DFT results

Within rev-vdW-DF2, the reaction Cu(iPr-amd)* + O* → Cu* + CH3CH(CH3)NC(CH3)(O)NCH(CH3)CH3* on Cu(111) (iPr-amd: N,N'-diisopropylacetamidinate) is found to have a Cu-N separation at the saddle point for the dissociating bond of 4.03 Å, a C-O bond length in the transition state (forming bond) of 1.68 Å, an imaginary frequency of the transition state (magnitude, rigid slab) of 360 cm-1, a total net Bader charge of the adsorbed species in the TS geometry of -1.32 e and a zero-point energy contribution to the forward activation barrier of -0.06 eV.